compound & space group & functional & computed VBM–CBM gap [eV] & measured \\
\hline
hexagonal ThC & #194 & r2SCAN & 0.0 & ThC (Fm-3m): band gap = 0 eV (a metal, no gap) \\
tetragonal InPO$_{4}$ & #141 & HSE06 & 5.1 & InPO4 (orthorhombic, Cmcm): band gap = 4.5 eV \\